We ran rev-vdW-DF2 on the surface reaction TiCl4* + AlCl2* ⟶ AlCl3* + TiCl3* on the Al-terminated Al3Ti(110) slab (remark: this method puts whole depositions too far uphill) and found that its energy change of the surface reaction, each species adsorbed on its own is 0.20 eV.
When the reaction HCOOH* → HCO* + OH* on Ru(10-11) is calculated with RPBE//rev-vdW-DF2 (remark: not checked against measurements), the energy change of the surface reaction, each species adsorbed on its own is -1.01 eV.
We ran r2SCAN+rVV10//rev-vdW-DF2 on the dissociation step *Al(CH3)I → *AlI + *CH3 on the (111) facet of Al3Sc terminated by both Al and Sc (remark: this method puts whole depositions too far uphill) and found that its energy change of the surface reaction, each species adsorbed on its own is 0.28 eV.
We ran r2SCAN+rVV10//rev-vdW-DF2 on H scission step SiH3OC(CH3)(CHC(CH3)(O))* → SiH2OC(CH3)(CHC(CH3)(O))* + H* on the (110) facet of Mo (remark: not checked against measurements; a lower, chelated state may have been missed) and found that its energy change of the surface reaction, each species adsorbed on its own is -0.47 eV.
When AlH(CH3)Cl* → Al(CH3)Cl* + H* on the Al-terminated θ-CuAl2(001) surface is calculated with optB88-vdW//rev-vdW-DF2 (remark: this method puts whole depositions too far uphill), the energy change of the surface reaction, each species adsorbed on its own is 0.15 eV.
When the reaction O-MoCl4* + AlMe3 → O-MoMeCl3* + AlMe2Cl (ligand swap with a co-reactant; following O-H* + MoCl5 → O-MoCl4* + HCl; the grafted Mo is bonded to one O of the surface) on α-cristobalite SiO2(101) terminated by 4.9 non-geminal single silanol groups per nm² (slab model with a 1.63 nm² lateral cell) is calculated with HSE06-D3(BJ)//r2SCAN+rVV10 with a CCSD(T) cluster correction (remark: not checked against measurements), the reaction energy with both reactants and products at infinite separation is -0.92 eV, the reaction energy from separated reactants to adsorbed products, before desorption is -1.16 eV and the energy of desorption of the gaseous product is 0.24 eV.
When the reaction Ni(CH2CHCH2)(Cp)* → Ni(Cp)* + CH2CHCH2* on Si-terminated NiSi2(111) is calculated with optB88-vdW//rev-vdW-DF2 (remark: this method puts whole depositions too far uphill), the energy change of the surface reaction, each species adsorbed on its own is -1.19 eV.
We ran rev-vdW-DF2 on CHC(O)O* + O* → CC(O)O* + OH* on Ir(211) (remark: not checked against measurements) and found that its energy change of the surface reaction, each species adsorbed on its own is -0.19 eV.
When the reaction SiH2(g) → SiH2* (addition to dangling bonds; the Si atom bridges the two sites) at two neighbouring top atoms (bare C and bare C) on 4H-SiC(000-1) that is otherwise covered with H (slab model with a 0.98 nm² lateral cell) is calculated with RPBE//r2SCAN+rVV10 (remark: not checked against measurements; a structure isn't fully relaxed), the ΔE_rxn from the separated reactants to the product is -4.52 eV.
We ran RPBE//rev-vdW-DF2 on TaNCl3* dissociation into TaCl3* and N* on the N-terminated ε-TaN(10-11) surface (remark: this method puts whole depositions too far uphill) and found that its energy change of the surface reaction, each species adsorbed on its own is 0.93 eV.
We ran rev-vdW-DF2 on dissociation of adsorbed CH2CC into CHCC* and H* on Si-terminated NbSi2(10-12) (remark: not checked against measurements; the surface itself rearranges) and found that its energy change of the surface reaction, each species adsorbed on its own is -0.15 eV.
When the reaction CH3CH(CH3)NCH(O)CHNCH(CH3)CH3* → iPr-dad* + O* on Ni(111) (iPr-dad: 1,4-diisopropyl-1,4-diazabutadiene) is calculated with optB88-vdW//rev-vdW-DF2 (remark: not checked against measurements), the energy change of the surface reaction, each species adsorbed on its own is -0.95 eV.